First-principles data

- Mg-Nb co-doped wurtzite GaN with 8.33% Mg and 4.17% Nb on the cation sites, zero external stress, random alloy modelled by one Ga₄₂Mg₄Nb₂N₄₈ SQS: r²SCAN+rVV10 mean Z*_⊥(Ga), perpendicular to c 2.66 e, average cc component of the Born effective charge tensor of Ga 2.79 e, mean Z*_⊥(Mg), perpendicular to c 1.90 e, average cc component of the Born effective charge tensor of Mg 2.00 e, mean Z*_⊥(Nb), perpendicular to c 3.77 e, average cc component of the Born effective charge tensor of Nb 4.42 e
- Mg-Nb co-doped wurtzite GaN with 4.17% Mg and 2.08% Nb on the cation sites, zero external stress, random alloy modelled by one Ga₄₅Mg₂NbN₄₈ SQS: r²SCAN+rVV10 mean Z*_⊥(Ga), perpendicular to c 2.65 e, average cc component of the Born effective charge tensor of Ga 2.78 e, mean Z*_⊥(Mg), perpendicular to c 1.86 e, average cc component of the Born effective charge tensor of Mg 1.99 e, mean Z*_⊥(Nb), perpendicular to c 3.85 e, average cc component of the Born effective charge tensor of Nb 4.51 e
- Sr-Ti co-doped wurtzite GaN with 8.33% Sr and 8.33% Ti on the cation sites, zero external stress, random alloy modelled by one Ga₄₀Sr₄Ti₄N₄₈ SQS: r²SCAN+rVV10 mean Z*_⊥(Ga), perpendicular to c 2.69 e, average cc component of the Born effective charge tensor of Ga 2.82 e, mean Z*_⊥(Sr), perpendicular to c 2.32 e, average cc component of the Born effective charge tensor of Sr 2.56 e, mean Z*_⊥(Ti), perpendicular to c 3.60 e, average cc component of the Born effective charge tensor of Ti 4.12 e
- monoclinic P21/c Hf₀.₅Zr₀.₅O₂ with 12.5% cation-site Ga doping and 3.12% of O sites vacant for charge compensation, zero external stress, random alloy modelled by one Hf₁₄Zr₁₄Ga₄O₆₂ SQS: r²SCAN+rVV10 mean Born dynamical charge of Ga 3.49 e, mean Born dynamical charge of Hf 5.11 e, mean Born dynamical charge of Zr 5.16 e, mean Born dynamical charge of O -2.54 e
- wurtzite GaN with Y on 8.33% of the cation sites, stress-free, one quasi-random Ga44Y4N48 cell: r²SCAN+rVV10 mean Z*_⊥(Ga), perpendicular to c 2.65 e, average cc component of the Born effective charge tensor of Ga 2.78 e, mean Z*_⊥(Y), perpendicular to c 3.21 e, average cc component of the Born effective charge tensor of Y 3.47 e, mean Z*_⊥(N), perpendicular to c -2.70 e, average cc component of the Born effective charge tensor of N -2.83 e
- Mg-Si co-doped wurtzite GaN with 16.7% Mg and 16.7% Si on the cation sites, (0001) film, -2% epitaxial strain, one Ga₃₂Mg₈Si₈N₄₈ SQS supercell: r²SCAN+rVV10 mean Z*_⊥(Ga), perpendicular to c 2.60 e, average cc component of the Born effective charge tensor of Ga 2.75 e, mean Z*_⊥(Mg), perpendicular to c 1.86 e, average cc component of the Born effective charge tensor of Mg 1.97 e, mean Z*_⊥(Si), perpendicular to c 3.14 e, average cc component of the Born effective charge tensor of Si 3.26 e
- Mg-Zr co-doped wurtzite GaN with 4.17% Mg and 4.17% Zr on the cation sites, zero external stress, random alloy modelled by one Ga₄₄Mg₂Zr₂N₄₈ SQS: r²SCAN+rVV10 mean Z*_⊥(Ga), perpendicular to c 2.65 e, average cc component of the Born effective charge tensor of Ga 2.78 e, mean Z*_⊥(Mg), perpendicular to c 1.88 e, average cc component of the Born effective charge tensor of Mg 1.98 e, mean Z*_⊥(Zr), perpendicular to c 3.70 e, average cc component of the Born effective charge tensor of Zr 4.20 e
- wurtzite GaN with In on 8.33% of the cation sites, (0001) film at -2% biaxial strain, one quasi-random Ga44In4N48 cell: r²SCAN+rVV10 mean Z*_⊥(Ga), perpendicular to c 2.62 e, average cc component of the Born effective charge tensor of Ga 2.78 e, mean Z*_⊥(In), perpendicular to c 2.73 e, average cc component of the Born effective charge tensor of In 2.88 e, mean Z*_⊥(N), perpendicular to c -2.63 e, average cc component of the Born effective charge tensor of N -2.79 e
- Ga/Nb co-substituted Pca2₁ Hf₀.₅Zr₀.₅O₂ (Ga on 12.5% of cation sites, Nb on 12.5% of cation sites), zero external stress, random alloy modelled by one Hf₁₂Zr₁₂Ga₄Nb₄O₆₄ SQS: r²SCAN+rVV10 mean Born dynamical charge of Ga 3.60 e, mean Born dynamical charge of Hf 5.29 e, mean Born dynamical charge of Zr 5.35 e, mean Born dynamical charge of Nb 6.16 e, mean Born dynamical charge of O -2.61 e
- wz-GaN with a cation-site Sc concentration of 50%, (0001) film, 0% epitaxial strain, one Ga₂₄Sc₂₄N₄₈ SQS supercell: r²SCAN+rVV10 mean Z*_⊥(Ga), perpendicular to c 2.77 e, average cc component of the Born effective charge tensor of Ga 2.86 e, mean Z*_⊥(Sc), perpendicular to c 3.06 e, average cc component of the Born effective charge tensor of Sc 3.33 e, mean Z*_⊥(N), perpendicular to c -2.91 e, average cc component of the Born effective charge tensor of N -3.09 e
- wz-GaN with a cation-site Sc concentration of 8.33%, (0001) film, +2% epitaxial strain, one Ga₄₄Sc₄N₄₈ SQS supercell: r²SCAN+rVV10 mean Z*_⊥(Ga), perpendicular to c 2.68 e, average cc component of the Born effective charge tensor of Ga 2.79 e, mean Z*_⊥(Sc), perpendicular to c 2.95 e, average cc component of the Born effective charge tensor of Sc 3.35 e, mean Z*_⊥(N), perpendicular to c -2.70 e, average cc component of the Born effective charge tensor of N -2.84 e
- wz-GaN with a cation-site Gd concentration of 41.7%, zero external stress, random alloy modelled by one Ga₂₈Gd₂₀N₄₈ SQS: r²SCAN+rVV10 mean Z*_⊥(Ga), perpendicular to c 2.76 e, average cc component of the Born effective charge tensor of Ga 2.82 e, mean Z*_⊥(Gd), perpendicular to c 3.18 e, average cc component of the Born effective charge tensor of Gd 3.41 e, mean Z*_⊥(N), perpendicular to c -2.94 e, average cc component of the Born effective charge tensor of N -3.07 e